DFT results

r²SCAN on r²SCAN+rVV10 geometries predicts that a C atom (bonded to H, 2 C and Ru; the higher in binding energy of 2 such; one of 4 alike) of gaseous bis(ethylcyclopentadienyl)ruthenium (Ru(EtCp)2) (isolated-molecule calculation) has a C Bader charge (ground state) of -0.15 e and a net Bader charge of the core-ionized carbon atom, core-hole charge included of -1.19 e.

r2SCAN meta-GGA predicts that a Cᵢ center in 4H-carborundum (4H polytype, charge -2, on the C site with 4 Si at 1.89 Å, atom: C with 1 C at 1.47 Å and 4 Si at 1.70 to 2.24 Å, part of the defect) has a net Bader charge on C in the ground state of -1.92 e.

r²SCAN on r²SCAN+rVV10 geometries predicts that a C atom (bonded to 2 H, O and C) of intact adsorbed BuOH on bare TiN(100) (coverage 0.86 per nm²) has a C Bader charge (ground state) of 0.48 e.

r²SCAN on r²SCAN+rVV10 geometries predicts that a C atom (in C4H13N2Si; bonded to 3 H and N; one of 4 alike) of reacted SiH(NMe2)3 (split into C4H13N2Si (on O) and C2H6N (on Si)) on dried amorphous SiO2, with strained, exposed Si and 1.4 free OH per nm² (coverage 0.69 per nm²) (remark: one small patch, and a learned potential made the glass; the surface is metastable, as it has a lower form; other products may be lower) has a C Bader charge (ground state) of 0.37 e, a net Bader charge of the core-ionized carbon atom, core-hole charge included of -0.76 e, an increase in the adsorbate's Bader electron population with the core hole (an overestimate of the charge transfer) of 0.09 and a spread of initial-state C 1s binding-energy shifts over like sites (maximum minus minimum) of 0.17 eV.

r²SCAN on r²SCAN+rVV10 geometries predicts that a C atom (bonded to 3 H and Al) of intact adsorbed AlMe2Cl on clean RuAl(110) (adsorbed at a surface density of 1.00 × 10¹⁴ per cm²) (remark: at best metastable, as a reacted form is lower) has a C Bader charge (ground state) of -0.73 e, a net Bader charge of the core-ionized carbon atom, core-hole charge included of -1.37 e and an increase in the adsorbate's Bader electron population with the core hole (an overestimate of the charge transfer) of 0.56.

r²SCAN on r²SCAN+rVV10 geometries predicts that a C atom (bonded to 3 H and Si; one of 3 alike) of intact adsorbed SiMe3(NMe2) on adsorbate-free Al(111) (adsorbed at a surface density of 0.91 × 10¹⁴ per cm²) has a C Bader charge (ground state) of -0.76 e and a spread of initial-state C 1s binding-energy shifts over like sites (maximum minus minimum) of 0.23 eV.

r2SCAN meta-GGA predicts that a Cᵢ center in α-aluminium oxide (charge +2, atom: C with 3 O at 1.42 to 1.51 Å and 1 Al at 1.98 Å, part of the defect) (remark: metastable, as the same atoms form a lower defect) has a net Bader charge on C in the ground state of 0.88 e.

r²SCAN on r²SCAN+rVV10 geometries predicts that a C atom (in C4H11OSi; bonded to 3 H and Si) of reacted SiMe3(OEt) (split into C4H11OSi (on Ru) and CH3 (on Ru)) on adsorbate-free Ru(0001) (adsorbed at a surface density of 0.99 × 10¹⁴ per cm²) (remark: other products may be lower) has a C Bader charge (ground state) of -0.75 e, a net Bader charge of the core-ionized carbon atom, core-hole charge included of -1.40 e and an increase in the adsorbate's Bader electron population with the core hole (an overestimate of the charge transfer) of 0.60.

r²SCAN on r²SCAN+rVV10 geometries predicts that a C atom (bonded to O and S, and to 2 Ni of the surface) of intact adsorbed COS on bare NiAl(110) (coverage 1.08 per nm²) (remark: at best metastable, as a reacted form is lower) has a C Bader charge (ground state) of 0.33 e, a net Bader charge of the core-ionized carbon atom, core-hole charge included of -0.45 e and an increase in the adsorbate's Bader electron population with the core hole (an overestimate of the charge transfer) of 1.04.

r²SCAN on r²SCAN+rVV10 geometries predicts that a C atom (bonded to H and 2 C) of gaseous 2,4-dimethyl-1,3-pentadiene (Hdmpd) (isolated-molecule calculation) has a C Bader charge (ground state) of -0.07 e and a net Bader charge of the core-ionized carbon atom, core-hole charge included of -1.22 e.

r²SCAN on r²SCAN+rVV10 geometries predicts that a C atom (bonded to 2 H and C, and to 3 Mo of the surface) of intact adsorbed (2,4-dimethylpentadienyl)(ethylcyclopentadienyl)ruthenium on adsorbate-free Mo(110) (adsorbed at a surface density of 0.89 × 10¹⁴ per cm²) (remark: partly dissociated, with a bond stretched by over 18%) has a C Bader charge (ground state) of -0.49 e, a net Bader charge of the core-ionized carbon atom, core-hole charge included of -1.22 e and an increase in the adsorbate's Bader electron population with the core hole (an overestimate of the charge transfer) of 0.75.

r2SCAN meta-GGA predicts that a Cᵢ center in cubic vanadium metal (space group Im3̄m) (ground-state configuration, C adjacent to 6 V) (remark: run without spin, though r2SCAN would give the crystal moments) has a net Bader charge of carbon of -1.86 e and a carbon atomic volume V from Bader partitioning of 10.4 Å3.

r²SCAN on r²SCAN+rVV10 geometries predicts that a C atom (bonded to H, N and C, and to Cu of the surface; one of 2 alike) of intact adsorbed pyridine on adsorbate-free Cu(100) (adsorbed at a surface density of 0.99 × 10¹⁴ per cm²) has a C Bader charge (ground state) of 0.38 e, a net Bader charge of the core-ionized carbon atom, core-hole charge included of -0.84 e and an increase in the adsorbate's Bader electron population with the core hole (an overestimate of the charge transfer) of 0.94.

r²SCAN on r²SCAN+rVV10 geometries predicts that a C atom (bonded to 3 H and In; one of 3 alike) of intact adsorbed InMe3 on clean (100) surface of silicon with p(2×2) ordering of buckled dimers (adsorbed at a surface density of 0.85 × 10¹⁴ per cm²) (remark: at best metastable, as a reacted form is lower) has a C Bader charge (ground state) of -0.30 e, a net Bader charge of the core-ionized carbon atom, core-hole charge included of -1.20 e, an increase in the adsorbate's Bader electron population with the core hole (an overestimate of the charge transfer) of 0.17 and a spread of initial-state C 1s binding-energy shifts over like sites (maximum minus minimum) of 0.27 eV.

r²SCAN on r²SCAN+rVV10 geometries predicts that a C atom (in C2H6N; bonded to 3 H and N; one of 2 alike) of the adsorbed product of the step Hf(NMe2)4 → Hf(NMe2)3* + NMe2* on clean GaAs(110) (adsorbed at a surface density of 0.74 × 10¹⁴ per cm²) (remark: the product may have lower forms) has a C Bader charge (ground state) of 0.39 e, a net Bader charge of the core-ionized carbon atom, core-hole charge included of -0.74 e and an increase in the adsorbate's Bader electron population with the core hole (an overestimate of the charge transfer) of 0.18.

r²SCAN on r²SCAN+rVV10 geometries predicts that a C atom (in CH3; bonded to 3 H, and to Si of the surface) of reacted AlHMe2 (split into CH4Al (on Ni and Si) and CH3 (on Si)) on clean NiSi(010) (Pnma setting, b the shortest axis) (adsorbed at a surface density of 0.89 × 10¹⁴ per cm²) (remark: the thin slab distorts; the surface is metastable, as it has a lower form; other products may be lower) has a C Bader charge (ground state) of -0.79 e, a net Bader charge of the core-ionized carbon atom, core-hole charge included of -1.42 e and an increase in the adsorbate's Bader electron population with the core hole (an overestimate of the charge transfer) of 0.41.

r²SCAN on r²SCAN+rVV10 geometries predicts that a C atom (in CHO2; bonded to 2 O, and to Rh of the surface) of reacted HCOOH (split into CHO2 (on Rh) and H (on Rh)) on adsorbate-free Rh(111) (adsorbed at a surface density of 1.01 × 10¹⁴ per cm²) (remark: other products may be lower) has a C Bader charge (ground state) of 1.41 e, a net Bader charge of the core-ionized carbon atom, core-hole charge included of 0.42 e and an increase in the adsorbate's Bader electron population with the core hole (an overestimate of the charge transfer) of 0.98.

r²SCAN on r²SCAN+rVV10 geometries gives a C atom (in C5MoO5; bonded to O and Mo; C-O 1.15 Å, C-Mo 1.97 Å) of the adsorbed product of the step Mo(CO)6 → Mo(CO)5* + CO on Si₃N₄(0001) (β phase, NH₂: 6.0 nm⁻², NH: 6.0 nm⁻²) (adsorbed at a surface density of 0.67 × 10¹⁴ per cm²) (remark: the product may have lower forms) a C Bader charge (ground state) of 0.84 e, a net Bader charge of the core-ionized carbon atom, core-hole charge included of 0.26 e and an increase in the adsorbate's Bader electron population with the core hole (an overestimate of the charge transfer) of 0.13.

r²SCAN on r²SCAN+rVV10 geometries predicts that a C atom (bonded to 3 H and Si; one of 3 alike) of gaseous trimethyl(pyrrolidino)silane (SiMe3(NC4H8)) (isolated-molecule calculation) has a C Bader charge (ground state) of -0.72 e, a net Bader charge of the core-ionized carbon atom, core-hole charge included of -1.40 e and a spread of initial-state C 1s binding-energy shifts over like sites (maximum minus minimum) of 0.09 eV.

r2SCAN meta-GGA predicts that a C atom (bonded to 6 Ti at 2.07 to 2.12 Å; 2.0 Å into the electrode from the electrode's outer plane) in a stack of amorphous HfO₂ layer between (001)-oriented Ti₃AlC electrodes (remark: one small model of the interface; the stack's own moments are left out) has a C Bader charge (ground state) of -2.32 e.

r²SCAN on r²SCAN+rVV10 geometries predicts that a C atom (bonded to 2 H and 2 C; one of 2 alike) of gaseous pyrrolidine (isolated-molecule calculation) has a C Bader charge (ground state) of 0.00 e and a net Bader charge of the core-ionized carbon atom, core-hole charge included of -1.02 e.

r²SCAN on r²SCAN+rVV10 geometries predicts that a C atom (in C6H15NSi; bonded to H, N and 2 C; one of 2 alike) of reacted SiH3(NiPr2) (split into C6H15NSi (on Co) and 2 × H (on Co)) on bare Co(0001) (coverage 1.19 per nm²) (remark: other products may be lower; the hole is probably overscreened in this small cell) has a net Bader charge of the core-ionized carbon atom, core-hole charge included of -0.73 e and an increase in the adsorbate's Bader electron population with the core hole (an overestimate of the charge transfer) of 0.57.

r²SCAN on r²SCAN+rVV10 geometries predicts that a C atom (bonded to 3 H and C) of intact adsorbed EtOH on adsorbate-free W(110) (adsorbed at a surface density of 0.88 × 10¹⁴ per cm²) has a C Bader charge (ground state) of 0.01 e, a net Bader charge of the core-ionized carbon atom, core-hole charge included of -1.13 e and an increase in the adsorbate's Bader electron population with the core hole (an overestimate of the charge transfer) of 0.34.

r2SCAN meta-GGA predicts that C on Al's site at the I2 stacking fault on (0001) in AlN (space group P63mc) (charge +1) has a QTAIM charge of C in the site adjacent to the fault plane of 0.97 e, a dNN(C), site closest to fault plane of 1.585 Å, a Bader charge of C far from the fault of 1.00 e and a nearest-neighbor distance of C far from the fault of 1.56 Å.